Computed values

compound	symmetry	functional	result
ScV3O6	R3	r²SCAN+rVV10	heat of formation -2.97 eV atom⁻¹
barium magnesium cobalt oxide (Ba2MgCoO6)	Fm-3m	HSE06 hybrid DFT	calculated smallest direct gap 0.30 eV